Computed values

Ir4LaCsGe2Si2 (P4/mmm), (001) surface / DFT-PBEsol / surface energy γ: 0.33 J/m^2